Formula	Symmetry	System	Method	Remark	Mean radial displacement of the defect's first coordination shell (positive outward) [angstrom]	Largest atomic shift in the host crystal [angstrom]
LaYPd6	P4/mmm	neutral Pd vacancy (next to 8 Pd and 4 Y), 32-atom cell	r²SCAN	-	-0.013	0.040
cubic PtIrMo6	Pm-3, cubic	neutral Mo vacancy, simulation box of 32 atoms	r²SCAN	-	-0.062	0.146
triclinic ordered PtS0.8Se0.6Te0.6	P1, triclinic	neutral Pt vacancy (next to 2 S, 2 Se and 2 Te), simulation box of 30 atoms	r2SCAN+D3(BJ)	doubtful: the cell, or its vacuum, may be too small for this result	0.066	0.453
orthorhombic Ga2Zn3Si3N8	Cmm2, orthorhombic	neutral N vacancy (next to 1 Ga and 3 Si), simulation box of 32 atoms	r²SCAN	-	-0.035	0.452
Zr4O	Pm-3m	neutral O vacancy, 40-atom cell	r²SCAN	-	-0.007	0.020
AuAg2	I4/mmm	neutral Ag vacancy, 27-atom cell	r²SCAN	-	-0.037	0.059
monoclinic ordered In0.5Al0.5P0.5As0.5	Cm, monoclinic	neutral In antisite on the Al site (next to 1 As and 3 P), simulation box of 36 atoms	r²SCAN	-	0.147	0.148
tetragonal AlPt5Hf	P4/mmm, tetragonal	neutral Pt antisite on the Hf site, simulation box of 28 atoms	r²SCAN	-	-0.018	0.051
Rb2ThSnS4	P2/m	neutral S vacancy (next to 1 Sn and 2 Th), 32-atom cell	HSE	-	-0.165	0.787
W2TiMoTe8	P1	neutral Te vacancy (site 3 of 4), 24-atom cell	r2SCAN+rVV10	-	-0.323	0.400
orthorhombic Ni5YB2	Immm, orthorhombic	neutral Y vacancy, simulation box of 32 atoms	r²SCAN	-	-0.018	0.037
hexagonal ordered LaNiGe0.5Si0.5	P-6m2, hexagonal	neutral Si vacancy, simulation box of 24 atoms	r²SCAN	-	0.220	0.220
hexagonal Mo3TiTe8	P-6m2, hexagonal	neutral Mo vacancy (site 2 of 2), simulation box of 36 atoms	r2SCAN+rVV10	-	-0.019	0.041
trigonal Zn4Cd2S3Te3	P3m1, trigonal	neutral S vacancy (next to 1 Cd and 3 Zn), simulation box of 48 atoms	r²SCAN	-	-0.106	1.125
orthorhombic FeNa2Se2	Ibam, orthorhombic	neutral Na vacancy, simulation box of 30 atoms	HSE	not the ground state	0.054	0.286
Ba3HfTi2O9	P-3m1	neutral Ti vacancy, 30-atom cell	GGA-PBEsol	-	0.166	0.192